First-principles data

Na12Nb4O15(O2) in Cm | r2SCAN | depth of the self-trapped hole's level 2.54 eV | hole self-trapping energy 1.28 eV
Na$_{12}$V$_{4}$O$_{17}$ in P1 | r2SCAN | depth of the self-trapped hole's level 2.79 eV | hole self-trapping energy 1.43 eV
gold(II) sulfate in Pbca | r2SCAN+rVV10 | depth of the self-trapped hole's level 0.73 eV | hole self-trapping energy 0.23 eV
Ta$_{2}$Sm$_{2}$O$_{7}$Cl$_{2}$ in C2/m | r2SCAN | depth of the self-trapped hole's level 1.87 eV | hole self-trapping energy 0.57 eV
BaSi4O9 in P321 | r2SCAN | depth of the self-trapped hole's level 2.32 eV | hole self-trapping energy 0.83 eV
CaSi$_{2}$B$_{2}$O$_{8}$ in P$\bar{1}$ | r2SCAN | depth of the self-trapped hole's level 2.70 eV | hole self-trapping energy 0.90 eV
CsMgAlH6 in Imma | r2SCAN | depth of the self-trapped hole's level 1.35 eV | hole self-trapping energy 0.12 eV
TeSeO$_{4}$ in Ima2 | r2SCAN | depth of the self-trapped hole's level 1.41 eV | hole self-trapping energy 0.54 eV
zinc indium gallium oxide Zn$_{8}$In$_{3}$Ga$_{5}$O$_{20}$ in R3m | r2SCAN | depth of the self-trapped hole's level 0.90 eV | hole self-trapping energy 0.36 eV
SrCaBiTaO6 in R3 | r2SCAN | depth of the self-trapped hole's level 1.30 eV | hole self-trapping energy 0.45 eV
ilmenite-type zinc metasilicate | r2SCAN | depth of the self-trapped hole's level 1.60 eV | hole self-trapping energy 0.56 eV
barium metaniobate in Pbam | r2SCAN | depth of the self-trapped hole's level 1.59 eV | hole self-trapping energy 0.46 eV
MgBeH4 in Pnma | r2SCAN | depth of the self-trapped hole's level 4.00 eV | hole self-trapping energy 0.96 eV
CaGeO3 in I41/a | r2SCAN | depth of the self-trapped hole's level 2.18 eV | hole self-trapping energy 0.91 eV
ScSbO$_{3}$ in Pnma | r2SCAN | depth of the self-trapped hole's level 1.17 eV | hole self-trapping energy 0.39 eV
magnesium zinc oxide MgZnO$_{2}$ in P2/m | r2SCAN | depth of the self-trapped hole's level 1.44 eV | hole self-trapping energy 0.42 eV
AlZn$_{8}$Mg$_{7}$OF$_{31}$ in Cmm2 | r2SCAN+rVV10 | depth of the self-trapped hole's level 3.13 eV | hole self-trapping energy 1.53 eV
Ga$_{2}$Ge$_{2}$O$_{7}$ in P2$_{1}$/c | r2SCAN | depth of the self-trapped hole's level 2.16 eV | hole self-trapping energy 0.99 eV
cubic scandium sesquioxide in Ia$\bar{3}$ | r2SCAN | depth of the self-trapped hole's level 1.54 eV | hole self-trapping energy 0.44 eV
lithium gallium disulfide in P3m1 | r2SCAN+rVV10 | depth of the self-trapped hole's level 1.20 eV | hole self-trapping energy 0.25 eV
K$_{8}$Zn$_{4}$Ge$_{4}$O$_{17}$ in P2$_{1}$ | r2SCAN | depth of the self-trapped hole's level 2.86 eV | hole self-trapping energy 1.39 eV
Ba3TiO5 in I4/mcm | r2SCAN | depth of the self-trapped hole's level 1.30 eV | hole self-trapping energy 0.52 eV
Ba$_{6}$Ga$_{10}$Al$_{2}$O$_{25}$ in P1 | r2SCAN | depth of the self-trapped hole's level 3.14 eV | hole self-trapping energy 1.52 eV
N$_{3}$H$_{12}$NaSn$_{4}$F$_{12}$ in P1 | r2SCAN+rVV10 | depth of the self-trapped hole's level 3.16 eV | hole self-trapping energy 1.46 eV